First-principles data

Si on Al's site next to a vacancy of O in alpha-Al2O3 [R-3c] (charge -2, spin 1/2, about C1 symmetry, nucleus: O with 4 Al at 1.84 to 2.16 Å, 3.29 Å from the atom with the most spin) was studied in PBEsol on HSE06 geometries, where its isotropic ¹⁷O hyperfine constant A_iso equals -31.0 MHz, its ¹⁷O anisotropic hfi parameter (A∥ − a)/2 equals -2.76 MHz, its quadrupolar coupling constant χ of oxygen-17 equals 2.13 MHz and its local spin population from Voronoi analysis equals 0.028 electrons.

An O atom (bonded to 2 In and 2 Zn; 3.87 Å from the defect) at interstitial H (charge +1; as a hydroxyl; nearest metals Zn at 2.4 Å, In at 2.6 Å, Zn at 2.6 Å, Ga at 2.7 Å and In at 2.8 Å) in amorphous 2:1:1 indium-gallium-zinc oxide was studied in r2SCAN (remark: not checked against measurements; a learned potential made the glass; includes a lasting rearrangement of the glass; without the cell's charged background, about 0.2 eV higher per unit of positive charge; with the core hole its sign may differ), where its initial-state chemical shift of the O 1s binding energy from its mean in the defect-free film equals -0.35 eV and its O 1s binding energy shift without final-state effects, relative to the same atom in the absence of the defect equals -0.12 eV.

Within scalar-relativistic r2SCAN, an isolated pair of neutral Lu and Pt atoms (lowest electronic state found, spin-unrestricted) is found to have a ⟨S²⟩ value at R = 0.45 Å of 0.75, a ⟨S²⟩ value at R = 0.5 Å of 0.75, a ⟨S²⟩ value at R = 0.6 Å of 1.76, a ⟨S²⟩ value at R = 0.7 Å of 3.75, a ⟨S²⟩ value at R = 0.8 Å of 3.75 and a ⟨S²⟩ value at R = 0.9 Å of 3.75.

Within B2GP-PLYP-D3(BJ)//ωB97X-D3(BJ), the gas-phase dissociative electron attachment e⁻ + SnCl(OH)2 → Sn(OH)2 + Cl⁻ (remark: not checked against measurements) is found to have an Eth (thermochemical, 0 K) of -1.79 eV.

the gas-phase reaction TaCl4(OMe) → TaHCl4 + HCHO was studied in transition-state theory on r2SCAN-D4//PBE0-D3(BJ) (remark: not checked against measurements; the saddle lies below the separated products), where its base-10 logarithm of the high-pressure limiting rate constant (in s⁻¹) at 200 °C equals -11.8, its base-10 logarithm of the high-pressure limiting rate constant (in s⁻¹) at 300 °C equals -7.4 and its base-10 logarithm of the high-pressure limiting rate constant (in s⁻¹) at 400 °C equals -4.3.

Within r2SCAN-D4//ωB97X-D3(BJ), the electron-attachment-induced fragmentation of vapor-phase NbFCl4 into NbFCl3⁻ and neutral Cl (remark: not checked against measurements) is found to have an Eth (thermochemical, 0 K) of 1.18 eV.

The reaction Hf(NMe2)4 → C8H23HfN4* + H* (by C-H scission; Hf(NMe2)4 = tetrakis(dimethylamido)hafnium) on clean C54-TiSi2(001) (surface cell area 1.57 nm²) was studied in r2SCAN+rVV10 (remark: not checked against measurements; the slab has a lower form), where its E(adsorbed products) − E(separated reactants) equals -2.67 eV.

Within ωB97M-V//ωB97X-D3(BJ), the gas-phase dissociation (SiMeCl2)2⁺ → CH3SiClSiCl2CH3⁺ (rearranged) + Cl (parent molecule: 1,1,2,2-tetrachloro-1,2-dimethyldisilane) (remark: not checked against measurements) is found to have an E_diss at 0 K of 2.38 eV.